DFT results

When a substitutional Al impurity at the Zr site in ZrTaN3 in Pnma, no. 62 is calculated with the study of a defect (r²SCAN, against HSE06's band edges), the defect formation energy E_f (E_F at midgap, most favorable chemical potentials) is 2.92 eV and the E_form (lowest-energy defect site, midgap E_F, growth conditions favouring the defect) is 2.92 eV.
We ran r²SCAN on ordered Mg0.5Cd0.5O in P3m1, no. 156 and found that its shear elastic modulus is 31 GPa and its Young modulus is 84 GPa.
When the (100) surface of perovskite samarium scandium oxide is calculated with band alignment in G0W0 (on r²SCAN's bands) (remark: 4f levels left out), the G₀W₀ ionization energy (IE) of the lowest-energy facet is 7.58 eV and the electron affinity χ of the lowest-energy surface from G_0W_0 is 0.54 eV.
When Fe2VSe4 in C2/m, no. 12 is calculated with r²SCAN, the minimum swap energy ΔE_swap over pairs of unlike atoms is 0.08 eV.
When the (201) surface of Hf2TaSi2 in P4/mbm, no. 127 is calculated with RPBE (remark: on (201)), the dissociative adsorption barrier of gas-phase CO (RPBE) is 0.00 eV.
We ran r²SCAN on the (201) surface of Sr3Pt2Cu in Pnma, no. 62 and found that its surface energy σ is 0.70 J/m2.
When CNAS (Ca3Al3NbSi2O14) is calculated with HSE, the calculated bandgap energy is 5.60 eV.
When MgBeSe2 in Pna21 is calculated with HSE, the calculated bandgap energy is 4.12 eV.
We ran r²SCAN+rVV10 on AgCuCdGeSe4 in I-4, no. 82 and found that its bulk modulus B_0 is 62 GPa.
We ran r²SCAN+rVV10 on Tl3VSe2S2 in Fmm2, no. 42 and found that its bulk modulus B_0 is 29 GPa.
We ran r²SCAN on ThRhSi3 in I4mm, no. 107 and found that its bulk modulus B_0 is 139 GPa.
We ran r²SCAN+rVV10 on the (-111) surface of NbSb7F40 in P-1, no. 2 and found that its surface energy σ is 0.13 J/m2.
We ran r²SCAN on nickel orthotitanate in P4322, no. 95 and found that its maximum atomic magnetic moment μ_max is 1.58 μB, its volume magnetization μ_0M is 0.00 T and its magnetic energy difference ΔE = E_other − E_FM (lowest-energy other order) is -20 meV per magnetic atom.
We ran GGA-PBEsol on AgHf23N12 in Pmm2 and found that its magnetic moment per atom is 0.00 μ_B/atom.
When the (213) surface of stannite-type Cu2HgSnTe4 is calculated with r²SCAN+rVV10, the surface energy σ is 0.48 J/m2.
When the (0001) surface of MgTi3Ni4 in R-3m is calculated with the study of adsorption in HSE06 (starting from r²SCAN's structures), the E_ads(H) from HSE06 is -0.52 eV.
When PrThCo4 in R3m, no. 160 is calculated with r²SCAN, the heat of formation is 0.04 eV/atom.
We ran G0W0 from r²SCAN on LaPO4 in P6222 and found that its calculated G₀W₀ quasiparticle band gap is 8.57 eV. In experiments on LaPO4 (P21/c), the band gap is 8.7 eV.
We ran r²SCAN+rVV10 on NdYTe2 in R3m and found that its shear elastic modulus is 35 GPa and its Young modulus is 88 GPa.
We ran r²SCAN+rVV10 on Li13Sn5 in P-3m1 and found that its density ρ is 3.54 g/cm3, its decomposition energy (negative if stable) is -2 meV per atom, its atomization energy per atom is 2.58 eV/atom and its DOS at E_F is 0.17 per eV per atom. Experimentally, it has a density of 3.46 g/cm³.
When Nb2Co21B6 in Fm-3m, no. 225 is calculated with r²SCAN, the density ρ is 8.65 g/cm3, the decomposition energy (negative if stable) is 22 meV per atom, the atomization energy per atom is 5.34 eV/atom and the DOS at E_F is 0.71 per eV per atom.
When Bi2MoO6 in Aea2, no. 41 is calculated with an optimally tuned hybrid (PBE-based), the tuned fraction of short-range exact exchange is 19.0 % and the spread of the WF selected for tuning is 1.73 Å².
When the (0001) surface of ilmenite-type magnesium metagermanate in R-3, no. 148 is calculated with r²SCAN, the ionization potential is 5.84 eV.
We ran r²SCAN on Sr3Si2As4 in C2/c, no. 15 and found that its density ρ is 4.21 g/cm3, its decomposition energy (negative if stable) is -55 meV per atom and its atomization energy per atom is 3.92 eV/atom.